Computed values

electron-induced heterolytic cleavage SI2 → SI⁺ + I⁻ in the gas phase / PBE0-D3(BJ)//ωB97X-D3(BJ) (remark: not checked against measurements) / thermodynamic threshold (T = 0 K): 7.61 eV
electron-induced heterolytic cleavage AlBrI2 → AlBrI⁺ + I⁻ in the gas phase / PBE0-D3(BJ)//ωB97X-D3(BJ) (remark: not checked against measurements) / thermodynamic threshold (T = 0 K): 7.79 eV
gas-phase ion-pair formation e⁻ + AlMeEt → AlMe⁺ + C2H5⁻ + e⁻ / ωB97M-V//ωB97X-D3(BJ) (remark: not checked against measurements) / thermodynamic threshold (T = 0 K): 9.50 eV
the gas-phase dissociative ionization e⁻ + SiH2Cl2 → SiHCl2⁺ + H + 2 e⁻ / CCSD(T)//ωB97X-D3(BJ) (remark: not checked against measurements) / thermodynamic threshold (T = 0 K): 11.69 eV
gas-phase dissociative electron attachment e⁻ + InMe2(OtBu) → InMe(OtBu) + CH3⁻ / B2GP-PLYP-D3(BJ)//ωB97X-D3(BJ) (remark: not checked against measurements) / thermodynamic threshold (T = 0 K): 2.59 eV
gas-phase dissociative electron attachment e⁻ + MoCl4(NEt2) → MoCl3(NEt2) + Cl⁻ / ωB97M-V//ωB97X-D3(BJ) (remark: not checked against measurements) / thermodynamic threshold (T = 0 K): -1.36 eV
gas-phase dissociative ionization e⁻ + Pt(CO)2(NCMe) → Pt(CO)2 + MeCN⁺ + 2 e⁻, NCMe: acetonitrile / ωB97M-V//ωB97X-D3(BJ) (remark: not checked against measurements) / thermodynamic threshold (T = 0 K): 12.23 eV
electron-induced heterolytic cleavage AlCl2Br → AlClBr⁺ + Cl⁻ in the gas phase / ωB97M-V//ωB97X-D3(BJ) (remark: not checked against measurements) / thermodynamic threshold (T = 0 K): 8.99 eV